According to HSE06+D3, Bi2CuCoO6 [P21/m] has a heat of formation of -1.0 eV atom⁻¹.
According to r2SCAN+DMFT at 600 K with a fixed double counting, rhombohedral Mn₂GaC [R3̄m, No. 166] (double counting: fixed, bands: r2scan, kelvin: 600) has a proportion of states on the magnetic ions at the poorer edge of the DMFT band gap, defined as 0 if the gap is absent or set by a broad band of 0.00 %.
According to r²SCAN, AuGeN [P21/m] has an atomic volume of 16 A^3/atom.
According to r2SCAN+rVV10, monoclinic Bi₂Mg₁₀Te₇ [P2₁, No. 4] has a bulk elastic modulus of 35 GPa.
According to r2SCAN+rVV10, trigonal Pb₂InGaTe₅ [P3m1, No. 156] has a magnetic moment of 0.0 μB per atom.
According to r2SCAN+rVV10, tetragonal NiCoMoS₄ [P4̄2m, No. 111] has a largest local moment of 1.77 μ_B, a net magnetization of 0.26 T, an absolute value of the spin polarization at EF of 77 % and a min(E_non-FM) − EFM of 27 meV per magnetic atom.
At the r2SCAN+U level, hexagonal ScAlO₃ [P6₃/mmc, No. 194] shows a magnetic moment of 0.0 μB per atom.
According to r2SCAN+rVV10, BiGeSe4 [Pbcn] has an atomic volume of 28 A^3/atom.
According to r²SCAN, the (0001) face of trigonal Hf₃TaFe₈ [P3m1, No. 156] has a surface energy σ of 2.7 J/m^2.
According to r²SCAN, monoclinic GaV₂O₆ [P2₁/c, No. 14] has a heat of formation of -2.4 eV atom⁻¹.
According to r2SCAN+rVV10, the (011) face of orthorhombic AgPSe [Pnma, No. 62] has a workfunction of 5.4 eV.
According to r²SCAN, tetragonal MnVN [P4/nmm, No. 129] has a heat of formation of -0.8 eV atom⁻¹.
At the r²SCAN level, cubic HfFe₃Co₄ [Im3̄m, No. 229] shows a largest local moment of 3.12 μ_B, a net magnetization of 1.73 T, an absolute value of the spin polarization at EF of 61 % and a min(E_non-FM) − EFM of 173 meV per magnetic atom.
At the r2SCAN+rVV10 level, wurtzite AlAs [P6₃mc, No. 186] (non-spin-polarized) shows a ρ_calc of 3.72 g/cm3 and an atomization energy per atom of 4.00 eV atom⁻¹. Experiment gives AlAs (F-43m) a cohesive energy of 178 kcal/mol. Experiment gives AlAs (phase not stated) a density of 3.76 g/cm³ (4 K).
According to r2SCAN+U, orthorhombic CoIBr [I2₁2₁2₁, No. 24] has a ρ_calc of 4.18 g/cm3 and a decomposition energy ΔEd (compound minus competing phases) of 1 meV atom⁻¹.
According to the RPA on the bulk modulus (on r2SCAN's orbitals), tetragonal Ce₂YPaO₈ [I4̄m2, No. 119] has a RPA bulk modulus of 208 GPa.
According to r²SCAN, monoclinic MgZr₂O₅ [C2/m, No. 12] has a heat of formation of -3.4 eV atom⁻¹.
According to r2SCAN+U, orthorhombic CuAuCrO₅ [Cmme, No. 67] has a magnetic moment of 0.0 μB per atom.
At the r²SCAN level, tetragonal Sr₃Y₂Si₃ [P4/mbm, No. 127] shows an atomic volume of 29 A^3/atom.
At the r²SCAN level, monoclinic ZrB₈ [C2/m, No. 12] shows a magnetic moment of 0.0 μB per atom.
At the PBEsol+DMFT at 600 K with a fixed double counting, paramagnetic level, cubic Mn₂VGa [Fm3̄m, No. 225] (double counting: fixed, kelvin: 600) shows a DMFT bandgap Eg in the PM phase of 0.0 eV, a DMFT mass renormalization of 2.00, a γ_DMFT per f.u. of 24.5 mJ/(mol K²), a largest PM-state long-lived site magnetic moment along one axis calculated with DMFT of 0.90 μ_B and a largest equal-time local moment ⟨m_z²⟩^(1/2) from dynamical mean-field theory (DMFT) of 2.16 μ_B.
At the r²SCAN level, Pa2Sn4O9 [I4/m] shows a heat of formation of -2.5 eV atom⁻¹.
According to r2SCAN+DMFT at 600 K, paramagnetic, tetragonal Ba₂MoTcO₆ [I4/mmm, No. 139] (double counting: following, bands: r2scan, kelvin: 600) has a DMFT bandgap Eg in the PM phase of 0.0 eV, a long-time local moment from DMFT of 1.93 μ_B and a DMFT local moment μ_loc (instantaneous) of 2.42 μ_B.
According to r2SCAN+U, orthorhombic MgCo₂O₃ [Cmc2₁, No. 36] has a magnetic moment of 0.0 μB per atom.
According to r2SCAN+U, orthorhombic LiCuMg₅NiO₈ [Immm, No. 71] has a magnetic moment of 0.0 μB per atom.
According to r²SCAN, tetragonal Ni₂Pd₉AgTe₂ [P4/mmm, No. 123] (remark: the magnetic order is undecided) has a largest local moment of 1.29 μ_B, a net magnetization of 0.11 T and an absolute value of the spin polarization at EF of 8 %.
At the r2SCAN+DMFT at 600 K, paramagnetic level, orthorhombic CaTi₂O₄ [Pnma, No. 62] (double counting: following, bands: r2scan, kelvin: 600) shows a PM-phase electronic gap within DMFT of 0.0 eV, a largest PM-state long-lived site magnetic moment along one axis calculated with DMFT of 0.92 μ_B and a largest equal-time local moment ⟨m_z²⟩^(1/2) from dynamical mean-field theory (DMFT) of 1.31 μ_B.
According to r²SCAN, tetragonal MnNb₁₂O₁₁ [I4/mmm, No. 139] has an atomic volume of 13 A^3/atom.
At the HSE06 fit to orders level, monoclinic Fe₆In₇GaO₂₁ [P2₁/m, No. 11] (transition: Néel) shows a Weiss temperature θ from exchange constants fitted to HSE06 spin-configuration energies of -835 K.
At the the RPA on the volume (on r2SCAN's orbitals) level, monoclinic Li₂MgCdHfO₅ [C2, No. 5] shows a RPA equilibrium volume of 10.55 A^3/atom.
According to r2SCAN+U, rhombohedral CsVF₃ [R3̄m, No. 166] has a heat of formation of -3.0 eV atom⁻¹.
According to r²SCAN, hexagonal LuPd₂ [P6₄22, No. 181] has a heat of formation of -0.9 eV atom⁻¹.